Calculated properties

At the r2SCAN+rVV10 with HSE06 band edges level, a Zn-on-Cd substitution (Zn_Cd) in greenockite (cadmium monosulfide) (with the pure elements as reservoirs) (remark: not checked against measurements) shows an energy of defect formation with the Fermi level at the gap centre of -0.27 eV and a lowest-formation-energy charge state at midgap of 0.00 e.
At the HSE level, interstitial Pt in cubic Y2O3 in Ia-3 (with the pure elements as reservoirs) (remark: a lower state may be missing; a hybrid suits this metal reservoir poorly; not checked against measurements) shows an energy of defect formation with the Fermi level at the gap centre of 3.83 eV, a lowest-formation-energy charge state at midgap of 0.00 e, a charge-state +4 formation energy (EF at the VB maximum) of -4.00 eV, a charge-state +3 formation energy (EF at the VB maximum) of -2.51 eV, a charge-state +2 formation energy (EF at the VB maximum) of -1.01 eV and a charge-state 0 formation energy (EF at the VB maximum) of 3.83 eV.
At the r2SCAN+rVV10 with HSE06 band edges level, a Si-on-B substitution (Si_B) in hexagonal boron nitride (with the pure elements as reservoirs) (remark: not converged with the cell's size; not checked against measurements) shows an energy of defect formation with the Fermi level at the gap centre of 2.84 eV and a lowest-formation-energy charge state at midgap of 1 e.
At the HSE level, As on O's site in wurtzite BeO in P63mc (with the pure elements as reservoirs) (remark: not checked against measurements) shows an energy of defect formation with the Fermi level at the gap centre of 12.31 eV, a lowest-formation-energy charge state at midgap of -1 e, a charge-state +3 formation energy (EF at the VB maximum) of 3.75 eV, a charge-state +2 formation energy (EF at the VB maximum) of 5.94 eV, a charge-state +1 formation energy (EF at the VB maximum) of 8.83 eV and a charge-state 0 formation energy (EF at the VB maximum) of 12.46 eV.
According to rev-vdW-DF2 with HSE06 band edges, Cr at an interstitial site (Crᵢ) in Al7 N8 Sc1 in Cm, no. 8 (an ordered alloy, with the pure elements as reservoirs) (remark: a lower state may be missing; an unsure finite-size correction; not checked against measurements) has an energy of defect formation with the Fermi level at the gap centre of 5.02 eV and a lowest-formation-energy charge state at midgap of 2 e.
According to HSE, a K-on-Sn substitution (K_Sn) in α-tin(II) oxide (with the pure elements as reservoirs) (remark: an unsure finite-size correction; not checked against measurements) has an energy of defect formation with the Fermi level at the gap centre of -0.98 eV, a lowest-formation-energy charge state at midgap of -1 e and a charge-state -1 formation energy (EF at the VB maximum) of -0.81 eV.
According to r2SCAN with HSE06 band edges, C at an interstitial site (Cᵢ) in zirconium(IV) oxide in P4₂/nmc, no. 137 (with the pure elements as reservoirs) (remark: a lower state may be missing; not checked against measurements) has an energy of defect formation with the Fermi level at the gap centre of 3.04 eV and a lowest-formation-energy charge state at midgap of 4 e.
According to r2SCAN with HSE06 band edges, Au at an interstitial site (Auᵢ) in diamond cubic elemental silicon (with the pure elements as reservoirs) (remark: a lower state may be missing; not checked against measurements) has an energy of defect formation with the Fermi level at the gap centre of 2.65 eV and a lowest-formation-energy charge state at midgap of 1 e.
At the rev-vdW-DF2 with HSE06 band edges level, interstitial Ru in GaAl7N8 in Cm (an ordered alloy, with the pure elements as reservoirs) (remark: a lower state may be missing; an unsure finite-size correction; not checked against measurements) shows an energy of defect formation with the Fermi level at the gap centre of 7.72 eV and a lowest-formation-energy charge state at midgap of 2 e.
According to r2SCAN with HSE06 band edges, a P-on-Si substitution (P_Si) in beta-trisilicon tetranitride (with the pure elements as reservoirs) (remark: not checked against measurements) has an energy of defect formation with the Fermi level at the gap centre of 3.01 eV and a lowest-formation-energy charge state at midgap of 1 e.
At the r2SCAN with HSE06 band edges level, a P-on-Ti substitution (P_Ti) in lead zirconate titanate 50/50 in R3m, no. 160 (with the pure elements as reservoirs) (remark: not checked against measurements) shows an energy of defect formation with the Fermi level at the gap centre of 4.88 eV and a lowest-formation-energy charge state at midgap of 1 e.
According to r2SCAN+rVV10 with HSE06 band edges, Er on In's site in zinc-blende InAs in F-43m (with the pure elements as reservoirs) (remark: the guest's 4f shell is frozen; not checked against measurements) has an energy of defect formation with the Fermi level at the gap centre of -1.22 eV and a lowest-formation-energy charge state at midgap of 0.00 e.
At the rev-vdW-DF2 with HSE06 band edges level, an In-on-Ga substitution (In_Ga) in CuAu-ordered GaAlAs₂ (an ordered alloy, with the pure elements as reservoirs) (remark: not checked against measurements) shows an energy of defect formation with the Fermi level at the gap centre of 0.45 eV and a lowest-formation-energy charge state at midgap of 0.00 e.
At the r2SCAN with HSE06 band edges level, Ti on Al's site in zinc-blende AlAs in F-43m (with the pure elements as reservoirs) (remark: not checked against measurements) shows an energy of defect formation with the Fermi level at the gap centre of 0.81 eV and a lowest-formation-energy charge state at midgap of 0.00 e.
At the r2SCAN+rVV10 with HSE06 band edges level, a Zn-on-Hf substitution (Zn_Hf) in 1T-hafnium(IV) sulfide in P3̄m1, no. 164 (with the pure elements as reservoirs) (remark: not checked against measurements) shows an energy of defect formation with the Fermi level at the gap centre of 5.05 eV and a lowest-formation-energy charge state at midgap of -2 e.
According to rev-vdW-DF2 with HSE06 band edges, La on In's site in wurtzite InN in P63mc (with the pure elements as reservoirs) (remark: an unsure finite-size correction; not checked against measurements) has an energy of defect formation with the Fermi level at the gap centre of -2.22 eV and a lowest-formation-energy charge state at midgap of 0.00 e.
At the r2SCAN with HSE06 band edges level, interstitial Al in Ta3N5 in Cmcm (with the pure elements as reservoirs) (remark: a lower state may be missing; not checked against measurements) shows an energy of defect formation with the Fermi level at the gap centre of -1.78 eV and a lowest-formation-energy charge state at midgap of 3 e.
At the rev-vdW-DF2 with HSE06 band edges level, Rh on Si's site in 3C-SiC in F-43m (with the pure elements as reservoirs) (remark: not checked against measurements) shows an energy of defect formation with the Fermi level at the gap centre of 3.73 eV and a lowest-formation-energy charge state at midgap of 1 e.
At the rev-vdW-DF2 with HSE06 band edges level, interstitial W in hexagonal La2O3 in P-3m1 (with the pure elements as reservoirs) (remark: a lower state may be missing; not checked against measurements) shows an energy of defect formation with the Fermi level at the gap centre of 4.13 eV and a lowest-formation-energy charge state at midgap of 3 e.
According to HSE, a Sb-on-Si substitution (Sb_Si) in FeSi-type ruthenium monosilicide (with the pure elements as reservoirs) (remark: an unsure finite-size correction; not checked against measurements) has an energy of defect formation with the Fermi level at the gap centre of 2.31 eV, a lowest-formation-energy charge state at midgap of 1 e, a charge-state +1 formation energy (EF at the VB maximum) of 1.93 eV and a charge-state 0 formation energy (EF at the VB maximum) of 2.35 eV.
At the r2SCAN+rVV10 with HSE06 band edges level, a H-on-S substitution (H_S) in 2H-tungsten(IV) sulfide in P6₃/mmc, no. 194 (with the pure elements as reservoirs) (remark: not checked against measurements) shows an energy of defect formation with the Fermi level at the gap centre of 3.05 eV and a lowest-formation-energy charge state at midgap of 0.00 e.
According to r2SCAN with HSE06 band edges, Fe at an interstitial site (Feᵢ) in monoclinic hafnium(IV) oxide (with the pure elements as reservoirs) (remark: a lower state may be missing; not checked against measurements) has an energy of defect formation with the Fermi level at the gap centre of 2.30 eV and a lowest-formation-energy charge state at midgap of 2 e.
At the rev-vdW-DF2 with HSE06 band edges level, a Nb-on-Ta substitution (Nb_Ta) in B-ditantalum pentoxide (with the pure elements as reservoirs) (remark: not checked against measurements) shows an energy of defect formation with the Fermi level at the gap centre of 0.65 eV and a lowest-formation-energy charge state at midgap of 0.00 e.
At the rev-vdW-DF2 with HSE06 band edges level, P at an interstitial site (Pᵢ) in zincblende zinc telluride (with the pure elements as reservoirs) (remark: a lower state may be missing; not checked against measurements) shows an energy of defect formation with the Fermi level at the gap centre of 2.71 eV and a lowest-formation-energy charge state at midgap of -1 e.
At the rev-vdW-DF2 with HSE06 band edges level, Co on Ba's site in tetragonal BaTiO3 in P4mm (with the pure elements as reservoirs) (remark: the perfect host is probably unstable at 0 K; not checked against measurements) shows an energy of defect formation with the Fermi level at the gap centre of 6.02 eV and a lowest-formation-energy charge state at midgap of 1 e.
At the HSE level, B-site Cu in zincblende BAs (chemical potentials referenced to the elemental phases) (remark: not checked against measurements) shows an energy of defect formation with the Fermi level at the gap centre of 2.35 eV, a lowest-formation-energy charge state at midgap of -1 e, a charge-state +1 formation energy (EF at the VB maximum) of 2.58 eV, a charge-state 0 formation energy (EF at the VB maximum) of 2.72 eV, a charge-state -1 formation energy (EF at the VB maximum) of 3.27 eV and a charge-state -2 formation energy (EF at the VB maximum) of 4.48 eV.
According to rev-vdW-DF2 with HSE06 band edges, a Ca-on-W substitution (Ca_W) in 2H-tungsten(IV) selenide (with the pure elements as reservoirs) (remark: not checked against measurements) has an energy of defect formation with the Fermi level at the gap centre of 1.15 eV and a lowest-formation-energy charge state at midgap of -1 e.
According to HSE, interstitial Zn in MgO in Fm-3m (with the pure elements as reservoirs) (remark: a lower state may be missing; not checked against measurements) has an energy of defect formation with the Fermi level at the gap centre of 7.18 eV, a lowest-formation-energy charge state at midgap of 2 e, a charge-state +2 formation energy (EF at the VB maximum) of 0.64 eV, a charge-state +1 formation energy (EF at the VB maximum) of 5.71 eV and a charge-state 0 formation energy (EF at the VB maximum) of 11.00 eV.
At the rev-vdW-DF2 with HSE06 band edges level, a B-on-O substitution (B_O) in c-diindium trioxide (with the pure elements as reservoirs) (remark: an unsure finite-size correction; not checked against measurements) shows an energy of defect formation with the Fermi level at the gap centre of -0.99 eV and a lowest-formation-energy charge state at midgap of 5 e.
At the r2SCAN+rVV10 with HSE06 band edges level, Cr on Bi's site in rhombohedral Bi2Te3 in R-3m (with the pure elements as reservoirs) (remark: not checked against measurements) shows an energy of defect formation with the Fermi level at the gap centre of 0.01 eV and a lowest-formation-energy charge state at midgap of 0.00 e.
At the r2SCAN with HSE06 band edges level, B at an interstitial site (Bᵢ) in Al7 In1 N8 in Cm, no. 8 (an ordered alloy, with the pure elements as reservoirs) (remark: a lower state may be missing; an unsure finite-size correction; not checked against measurements) shows an energy of defect formation with the Fermi level at the gap centre of 3.04 eV and a lowest-formation-energy charge state at midgap of 3 e.
At the r2SCAN with HSE06 band edges level, Ta at an interstitial site (Taᵢ) in anatase titanium(IV) oxide (with the pure elements as reservoirs) (remark: a lower state may be missing; an unsure finite-size correction; not checked against measurements) shows an energy of defect formation with the Fermi level at the gap centre of -7.13 eV and a lowest-formation-energy charge state at midgap of 5 e.